HSE predicts that an atomically thin sheet of ZrTiPt2Se4Te4 (remark: doubtful: it includes the strain energy of another functional's geometry) has a mixing energy relative to isostructural TiPtSe2Te2 and ZrPtSe2Te2 sheets of 3.713 meV per atom.